HSE06 gives the Se-substituted N dangling bond (three Ga back-bonds) near the Al$_2$O$_3$/Al$_{0.25}$Ga$_{0.75}$N(0001) interface (1.2 Å into the Al0.25Ga0.75N from interface 2, the N face, (000-1), of Al0.25Ga0.75N against Al2O3) (remark: one site in one model; not checked against measurements) a passivation reaction energy (negative if exothermic) exchanging atoms with trigonal Se and N2 molecules (Fermi level at mid-gap of Al0.25Ga0.75N) of -1.36 eV.